dissociative electron capture by ZrI yielding Zr⁻ + I in the gas phase was studied in PBE0-D3(BJ)//ωB97X-D3(BJ) (remark: not checked against measurements; includes a large, rough spin-orbit shift; a ground state's spin is unsure; an atom's spin-orbit lowering may be too small), where its thermochemical threshold energy at 0 K equals 3.03 eV.